* Ga5AlAs6 (P3m1, trigonal): r²SCAN elastic constant C33 156.1 GPa, elastic constant C44 42.22 GPa, Hill-averaged Poisson ratio 0.235, empirical-model Hv 7.158 GPa, vL (polycrystal) 5.227 km/s, vt (polycrystal) 3.076 km/s
* carborundum (Cm, monoclinic), -0.8% [010] uniaxial strain: PBEsol maximum first-shell Si–neighbour separation r_max 1.951 angstrom, mean ε_trans 0.189 %
* In2AlAs3 (I-4m2, tetragonal): PBE (remark: doubtful: the gap is so narrow that the bands may be crossed or inverted) calculated minimum direct band gap 0.101 eV
* Li2NaBi (Fm-3m, cubic): LDA formation enthalpy -0.57 eV/atom
* cubic double perovskite barium yttrium niobate, -4.5% [111] uniaxial strain: MACE-MPA-0 (machine-learned potential) strain energy 17.23 meV per atom, uniaxial stress σ (positive in tension) -8.031 GPa
* Ba2SrWO6 (R-3), +0.5% uniaxial strain along [0001]: LDA calculated energy gap 2.93 eV
* InAlN2 (P3m1, trigonal), -0.5% (0001) biaxial strain: SevenNet-0 (machine-learned potential) cell volume per atom 13.2 Å3/atom
* Mn5NiSnGe (Amm2, orthorhombic), -1% [001] uniaxial strain: PBE DOS within ~0.2 eV of EF 0.827 states/eV per atom, DOS spin polarization near EF 8.61 %, maximum site-projected spin moment 2.017 μB, strain energy 0.906 meV per atom, uniaxial stress σ (positive in tension) -2.197 GPa